Compound	Space group	Method	Mean distance from the Hf site to its 10 nearest neighbours [Å]
zirconium hafnium silicide (ZrHfSi$_4$)	C2/m	DFT (r2SCAN)	2.793
tungsten hafnium silicide (W$_4$Hf$_3$Si$_5$)	Cm	DFT (PBE)	2.956
HfTi$_3$Ge$_4$Si$_4$	C2	DFT (r2SCAN)	2.774
TiHfGe$_2$Si$_2$	C2	DFT (PBE)	2.807